Calculated properties

formula, symmetry, case, theory, remark, result
Ta2Nb9, C2/m, +4.5% uniaxial strain along [001], r2SCAN, -, unit-cell parameter a 13.81 angstrom; b lattice parameter 4.497 angstrom; c lattice constant 7.502 angstrom; density 9.992 g/cm3; mean nearest-neighbour distance 2.786 angstrom; distance from niobium to the closest atom in its first coordination shell 2.782 angstrom
InAl₄PAs₄, "R3m, no. 160", -, DD-RSH-CAM, -, calculated E_g (direct) 1.931 eV
Cs₂UO₂Cl₄, "C2/m, no. 12", -, MGGAC, doubtful, reciprocal of the direction-averaged inverse hole effective mass 6.019 m_0
Sn₄N₂TeSe, "P6̄m2, no. 187", -, SCAN, -, calculated energy band gap 0.00 eV